Simulation summary

Task: estimate the r2SCAN+rVV10 result for FrSeO2Cl (P2_1/m, no. 11).
Answer: E_f -1.34 eV per atom

Q: What does DFT (r2SCAN) give for NbFeGe (P-62m, no. 189)?
A: The E_f is -0.35 eV per atom.

Task: estimate the r2SCAN+U result for Li2Ni3TeO8 (C2/m, no. 12).
Answer: E_f -1.44 eV per atom

Q: What does DFT (r2SCAN) give for Rb3K(O2)3 (C2/c, no. 15)?
A: The E_f is -0.99 eV per atom.

Task: estimate the r2SCAN+rVV10 result for K4Pa3USe8 (R-3m).
Answer: E_f -1.58 eV per atom

Task: estimate the r2SCAN+rVV10 result for KHgScBr6 (P-31c, no. 163).
Answer: E_f -1.46 eV per atom

Task: estimate the DFT (r2SCAN) result for La3PdZn2 (P4/mmm, no. 123).
Answer: E_f -0.48 eV per atom

Task: estimate the DFT (r2SCAN) result for CsBeMnS3 (Cmcm, no. 63).
Answer: E_f -1.18 eV per atom

Q: What does DFT (r2SCAN) give for BaIn6Ge2 (P4/mmm)?
A: The E_f is -0.18 eV per atom.

Q: What does r2SCAN+rVV10 give for RbNaWS4 (P2_1/m, no. 11)?
A: The E_f is -1.07 eV per atom.

Task: estimate the DFT (r2SCAN) result for SrLaMg10 (Pmmm, no. 47).
Answer: E_f -0.07 eV per atom

Q: What does r2SCAN+rVV10 give for Li4TmY3Te8 (R-3m, no. 166)?
A: The E_f is -1.52 eV per atom.

Q: What does r2SCAN+rVV10 give for AlPSe (P2_1/m, no. 11)?
A: The E_f is -0.58 eV per atom.

Q: What does DFT (r2SCAN) give for LaPd2Ge2 (P4/nmm)?
A: The E_f is -0.88 eV per atom.

Q: What does DFT (r2SCAN) give for Ge3N4 (germanium nitride) (I-43d, no. 220)?
A: The E_f is -0.11 eV per atom.
When Ge3N4 (phase not stated) is measured, the formation enthalpy is -15.7 kcal/mol (298 K).

Q: What does DFT (r2SCAN) give for CaAu8 (I4/mmm, no. 139)?
A: The E_f is -0.23 eV per atom.

Q: What does DFT (r2SCAN) give for NaIn(PO4)F (C2/c, no. 15)?
A: The E_f is -2.45 eV per atom.

Q: What does r2SCAN+U give for CsVF4 (P2/c, no. 13)?
A: The E_f is -3.22 eV per atom.

Task: estimate the DFT (r2SCAN) result for K5(PO4)F2 (Amm2, no. 38).
Answer: E_f -2.52 eV per atom

Q: What does DFT (r2SCAN) give for Y2CoB10 (Pbam)?
A: The E_f is -0.57 eV per atom.

Q: What does r2SCAN+rVV10 give for K3BaI4 (P6_3/mmc, no. 194)?
A: The E_f is -1.66 eV per atom.

Q: What does r2SCAN+U+rVV10 give for TlSnVBr6 (P312, no. 149)?
A: The E_f is -0.92 eV per atom.

Q: What does DFT (r2SCAN) give for LaAg4Au (F-43m, no. 216)?
A: The E_f is -0.28 eV per atom.

Q: What does r2SCAN+rVV10 give for C7NBrF4 (Pna2_1, no. 33)?
A: The E_f is -0.44 eV per atom.